Simulation summary

According to PET-MAD, in a cluster expansion on structures that the potential relaxed and DFT didn't, Au4Pd5Sn in #65 (pair: Au Pd) has an order–disorder transition temperature from an MLIP-based cluster expansion of 1290 K, an antisite concentration at 1000 K from a cluster expansion fitted to a machine-learned potential of 17.5 % and an energy of ordering from the cluster expansion of a machine-learned force field of 84 meV per atom.
At the PET-MAD, in a cluster expansion on structures that the potential relaxed and DFT didn't level, MgHf2Ti3N6 in C2/m (pair: Hf Ti) shows an order–disorder transition temperature from an MLIP-based cluster expansion of 210 K, a complete disordering temperature (MLIP-based cluster expansion) of 2710 K, an antisite concentration at 1000 K from a cluster expansion fitted to a machine-learned potential of 45.5 % and an energy of ordering from the cluster expansion of a machine-learned force field of 9 meV per atom.
At the PET-MAD, in a cluster expansion on structures that the potential relaxed and DFT didn't level, Se4Te2W3 in #8 (pair: Se Te) shows an order–disorder transition temperature from an MLIP-based cluster expansion of 70 K, a complete disordering temperature (MLIP-based cluster expansion) of 80 K, an antisite concentration at 1000 K from a cluster expansion fitted to a machine-learned potential of 66.7 % and an energy of ordering from the cluster expansion of a machine-learned force field of 4 meV per atom.